First-principles data

Compound & Space group & Case & Functional & E$_{vac}$ − E$_{CBM}$ [eV] \\
\hline
RbSbBrF$_3$ & No. 2 & (001) surface plane, outermost layer Br, subsurface Sb, from the bulk band edges & r2SCAN meta-GGA & 2.63 \\
Ba$_2$ZrS$_4$ & No. 139 & (001) surface plane, outermost layer S, subsurface Ba, from the bulk band edges & r2SCAN+rVV10 & 3.77 \\
YMgInTe$_3$ & No. 63 & (010) surface plane, outermost layer In, subsurface 2 Te, from the bulk band edges & HSE06 hybrid DFT & 3.03 \\
KC6O3NH2Cl2 & P-1 & (001) surface, ending in Cl over H, from the bulk band edges & r2SCAN+rVV10 & 4.08 \\